Simulation summary

We ran DFT-PBEsol on Ti-site W (W$_{\mathrm{Ti}}$) (3-fold site) in Ti$_{4}$TeS$_{3}$ (P-6m2, no. 187) (doped with 25% tungsten) and found that its density of states within about 0.4 eV of the Fermi energy is 0.749 states/eV per atom.